Simulation summary

Compound; Symmetry; System; Functional; Remark; Result
triclinic C₂₀H₁₀BF₂N₃S₄; #2; oxygen substituting for fluorine, site 2i at 0.4 0.78 0.13; r²SCAN+rVV10 with HSE06 band edges; -; "unpaired-spin count for q = 0 1; unpaired-spin count for q = -1 0.00"
orthorhombic Ti₃O₃N₂; #63; aluminum substituting for titanium, site 4c at 0 0.2 0.25; r²SCAN with HSE06 band edges; further charges may be stable; "unpaired-spin count for q = 0 1; unpaired-spin count for q = -1 0.00"
Mg2NF; I41/amd; O on F's site; r²SCAN with HSE06 band edges; further charges may be stable; "unpaired-spin count for q = 0 1; unpaired-spin count for q = -1 0.00"
anhydrite (calcium sulfate); #63; lithium substituting for calcium; r²SCAN with HSE06 band edges; further charges may be stable; "unpaired-spin count for q = 0 1; unpaired-spin count for q = -1 0.00"
monoclinic BaSc₂Si₃O₁₀; #11; zirconium substituting for scandium; r²SCAN with HSE06 band edges; -; "unpaired-spin count for q = +1 0.00; unpaired-spin count for q = 0 1; unpaired-spin count for q = -1 0.00"
orthorhombic LiZn(CO₃)(OH); #31; missing lithium atom; r²SCAN with HSE06 band edges; further charges may be stable; "unpaired-spin count for q = 0 1; unpaired-spin count for q = -1 0.00"
tetragonal GaAlP₂; #115; missing gallium atom; r²SCAN with HSE06 band edges; further charges may be stable; "unpaired-spin count for q = +3 0.00; unpaired-spin count for q = +1 0.00; unpaired-spin count for q = -1 2; unpaired-spin count for q = -2 1; unpaired-spin count for q = -3 0.00"
orthorhombic MgCd₂ZnO₄; #74; lithium substituting for zinc; r²SCAN with HSE06 band edges; further charges may be stable; "unpaired-spin count for q = 0 1; unpaired-spin count for q = -1 0.00"